Computed values

Compound & Space group & Functional & Result \\
\hline
TaSb & P-6m2 & r2SCAN+rVV10 & calculated density 12.09 g cm⁻³; energy above the lowest-energy combination of other phases 221 meV atom⁻¹; atomisation energy per atom 5.56 eV atom⁻¹; DOS(E_F) 0.14 per eV per atom \\
CuS & Cm & PBEsol with the coupling to phonons & γ 1.71 mJ/(mol K²) \\
InGaN2 & Pna21 & LDA, for one domain at 0 K & unsigned longitudinal piezoelectric modulus d in the c direction 5.2 pC/N \\
TlLaMo2O8 & I-4 & r2SCAN & ΔE_f -2.43 eV atom⁻¹ \\